With BEEF-vdW, we obtain for Mn4AuSn5 in P4/mmm (remark: doubtful: it includes the strain energy of another functional's geometry) a formation energy from the elements of 0.3 eV atom⁻¹. With PET-OMat-S (machine-learned potential), we obtain for FeCo2B in Pnma (+2.4% (010) biaxial strain) a strain energy per atom of 9.925 meV/atom and a ⟨σ∥⟩ (tension positive) of 6.841 GPa. Calculations on Sn2Pb3STe4 in C2/m with SevenNet-l3i5 (machine-learned potential) yield a formation energy from the elements of -0.4 eV atom⁻¹. Calculations on Zr3HfCN3 in P4/mmm with DFT-r2SCAN yield a mass per unit volume of 8.629 g/cc, an avg. NN distance rNN of 2.299 Å, a lattice constant a of 4.602 Å, a c of 4.599 Å and a mean bond length between the Zr site and its 6 nearest neighbours of 2.301 Å.